{"compound": "am-InGaZnO4", "system": "O atom (of a hydroxyl; neighbours Zn at 2.00 Å (which has 5 O), Zn at 2.07 Å (4 O), In at 2.16 Å (6 O); H at 0.994 Å; 0.99 Å from the defect) at interstitial H (charge +1; as a hydroxyl; nearest metals Zn at 2.3 Å, Zn at 2.4 Å, Zn at 2.5 Å, In at 2.5 Å and In at 2.7 Å)", "method": "HSE06 on r2SCAN geometries", "remark": "such values missed their lab check; a learned potential made the glass", "electric quadrupole coupling constant C_Q of the O-17 nucleus [MHz]": -4.00, "asymmetry parameter of the nuclear quadrupole interaction": 0.22}